BaCaMg [I4mm] by PET-OMAD-S (machine-learned potential) -> K_0 16 GPa
tetragonal Ga2MgS4 [#111] by PBEsol+D3 -> K_0 51 GPa